According to r²SCAN+U, Cu₆MoO₈ in R-3, no. 148 has a cell volume per atom of 11 Å3/atom.

At the r2SCAN level, NiVF₆ in R-3, no. 148 shows a cell volume per atom of 12 Å3/atom.

According to r2SCAN, Mg₂CdZnS₄ in I-42m, no. 121 has a cell volume per atom of 22 Å3/atom.

At the r²SCANh level, magnesium gallate in P2₁/c, no. 14 shows a cell volume per atom of 12 Å3/atom.